compound	case	functional	remark	vibrational frequency in the harmonic approximation [1/cm]
amorphous SiO2 slab bearing 4.1 OH per square nanometer of surface	band of the umbrella of SiH3 bonded to O (one mode per cell) at the reacting site before the step O-H* + O-SiH3* → (O)2SiH2* + H2 (earlier: SiH3(NiPr2) binds at O-H and loses NiPr2 as HNiPr2), lateral cell size 1.5 nm²	PBEsol	such values missed their lab check in r2SCAN+rVV10; one small patch, and a learned potential made the glass	918